DFT results

| crystal | symmetry | system | functional | remark | substitution energy [eV] |
|---|---|---|---|---|---|
| beta-K2SO4-type Ba2SiO4 | - | Ga substituting for Si, 1 out of 4 | r²SCAN+D4 | doubtful: it includes the strain energy of another functional's geometry | 6.41 |
| InGa3P3As | #160 | Si substituting for As, 1 out of 4 | MACE-MPA-0 (machine-learned potential) | - | 1.06 |
| Hf5S2Se6Te2 | #156 | As substituting for Te (site 1 of 2), 1 out of 6 | PET-OMat-S (machine-learned potential) | doubtful: it includes the strain energy of another functional's geometry | 0.96 |
| PbS | #194 | Sn substituting for Pb, 1 out of 18 | PBEsol | - | 0.24 |